Simulation summary

compound  space group  method  atomisation energy per atom within the random phase approximation (RPA) [eV per atom]  RPA-calculated E_form [eV per atom]
Ba2SrTeO6  R-3  the RPA on formation and cohesion (on r2SCAN's orbitals)  4.82  -2.62
Ba2(CN2)Cl2  C2/m  the RPA on formation and cohesion (on r2SCAN's orbitals)  4.99  -1.76